Zr3Si3N8 (Pm)
functional: PET-MAD-S 1.6 (machine-learned potential)
cell volume per atom: 13.4 Å^3/atom

ordered Sn0.5Ge0.5C, neutral vacancy on the germanium sublattice (V_Ge) in a sheet, 32-atom cell, from the pure elements
functional: GGA-PBEsol
remark: doubtful
E_f: 7.49 eV

trigonal C2SiW (No. 156)
functional: GGA-PBEsol
unit cell dimension a: 3.089 Å
lattice constant c: 5.590 Å

monoclinic Mo2W5 (No. 12), (001) face, 10.5 Å film
functional: EAM (force field)
surface energy γ: 2.71 J/m^2

monoclinic ordered In0.75Al0.25N (No. 6)
functional: HSE06@PBE
calculated largest spacing between adjacent energy levels near the Fermi level: 1.208 eV
calculated HOMO-LUMO energy gap ΔE_HL: 1.208 eV

rhombohedral CHfNTi (No. 160), neutral vacancy on the nitrogen sublattice (V_N), 28-atom cell
functional: r²SCAN
D(E) averaged from about 0.4 eV below to about 0.4 eV above E_F: 0.270 states/eV per atom

TiV3O8 (Cm)
functional: r²SCAN
remark: doubtful: it includes the strain energy of another functional's geometry
formation energy referenced to the C2/m phases of VO2 and TiO2: 17.82 meV atom⁻¹

rhombohedral GaInO4Zn (No. 160), cadmium replacing gallium (Cd_Ga), 1 in 4
functional: GGA-PBE
remark: doubtful: it includes the strain energy of another functional's geometry
substitutional energy: 3.56 eV

monoclinic ordered In0.75Ga0.25N (No. 6), neutral vacancy on the gallium sublattice (V_Ga), 32-atom cell, from the pure elements
functional: GGA-PBE
E_f: 6.64 eV

monoclinic Al3BGaInN6 (No. 8)
functional: GGA-PBE
cell volume per atom: 10.8 Å^3/atom

Li2Mo6P3Cl3 (Pm), sheet, 1 layer
functional: DFT-LDA
remark: doubtful
conduction band minimum below the vacuum level: 4.08 eV

zinc-blende HgSe (No. 216), (110) face, 13.0 Å film
functional: GGA-PBEsol
E_vac − E_VBM: 5.24 eV
lab value: HgSe (F-43m): ionisation energy 5.8 eV (photoelectric threshold)

CuPt-ordered In0.5Ga0.5As, neutral indium antisite on the gallium site (In_Ga), 28-atom cell
functional: GGA-PBEsol
avg. 1NN radial relaxation around the defect (+ outward, − inward): 0.137 Å
largest displacement magnitude among host-lattice atoms: 0.137 Å

hexagonal MoNbS2Se2 (No. 187), neutral vacancy on the molybdenum sublattice (V_Mo), 24-atom cell, from the pure elements
functional: r2SCAN+rVV10
remark: doubtful: it includes the strain energy of another functional's geometry
E_f: 5.43 eV

monoclinic Se3Zr (No. 11), atomically thin sheet, 2 layers
functional: r2SCAN+rVV10
remark: doubtful: the result may owe much to the strain of another method's geometry
E_vac − E_VBM: 5.45 eV

Al, (001) face, 16.1 Å film
functional: r2SCAN+D3(BJ)
remark: doubtful
D(E) averaged from about 0.2 eV below to about 0.2 eV above E_F: 0.426 states/eV per atom